{"formula": "hexagonal close-packed iridium", "case": "+3.6% biaxial strain in the (11-20) plane", "xc": "PBEsol+SOC", "remark": "without LO-TO splitting", "highest zone-center phonon frequency [cm⁻¹]": 157}
{"formula": "orthorhombic ZrPb", "sg": "Cmcm", "xc": "HSE12s", "calculated band gap [eV]": 0.0}